Computed values

Co4RuWSi4 (space group Cmmm) by HSE06 (remark: doubtful: the cell and its end members may not have kept one structure) => E_mix (ref. Co2WSi2 and Co2RuSi2, both I4/mmm) 21.98 meV per atom